compound  space group  lab value  theory  remark  result
ordered InP0.75As0.25  Pmm2  -  r2SCAN  -  formation energy -0.38 eV atom⁻¹
ZrTe2  R-3m  -  optB88-vdW  without LO-TO splitting  highest optical phonon frequency at Γ 213 cm^-1
HfZr2S3Se3  P3m1  -  rVV10  -  average electron effective mass 0.60 mₑ
Y2Ge2O7  C2/m  Y2Ge2O7 (P41212): refractive index = 1.84  r2SCAN+D3(BJ)  -  direction-averaged optical dielectric constant 3.274; long-wavelength index of refraction (isotropic average) 1.810
Ga2Al2P3Sb  R3m  -  HSE06  -  theoretical VBM–CBM gap 0.60 eV
CrTiSi2C4  P3m1  -  HSE06  without LO-TO splitting  highest optical phonon frequency at Γ 835 cm^-1
W3Mo6Mn2Cr  Imm2  -  r2SCAN  -  mean nearest-neighbour (NN) distance of manganese for a coordination number of 8 2.667 Å
In2Ga2Te3Se3  Cm  -  PBEsol+D3  doubtful: it includes the strain energy of another functional's geometry  formation energy -0.37 eV atom⁻¹